Calculated properties

- strontium indium ruthenium oxide (Sr6InRu2O12) [C2/m]: DFT-r2SCAN In 5s orbital occupancy per atom 0.5, barycentre of the filled part of the In 5s band referenced to the Fermi energy -7.21 eV, In 5p orbital occupancy per atom 0.7, barycentre of the filled part of the In 5p band referenced to the Fermi energy -5.08 eV, Ru 4d orbital occupancy per atom 5.7, barycentre of the filled part of the Ru 4d band referenced to the Fermi energy -4.84 eV
- calcium manganese aluminum sulfide (Ca2MnAlS5) [Cmc2_1]: DFT-r2SCAN Mn 3d orbital occupancy per atom 5.3, occupied Mn 3d band center relative to the valence band maximum -3.22 eV, Al 3p orbital occupancy per atom 1.7, S 3p orbital occupancy per atom 5.0, occupied S 3p band center relative to the valence band maximum -2.80 eV